Simulation summary

## ZrSe2S (space group Pnma), (100) surface
r2SCAN+rVV10 results
ionization potential (IP): 5.9 eV

## monoclinic CsCuHfS3 (space group P2_1/m), (100) face
r²SCAN results
ionization potential (IP): 1.2 eV

## orthorhombic perovskite calcium manganese oxide, (121) face
r2SCAN+U results
ionization potential (IP): 6.6 eV

## tetragonal HgCd4S5 (space group I-4), (120) face
r2SCAN+rVV10 results
ionization potential (IP): 6.1 eV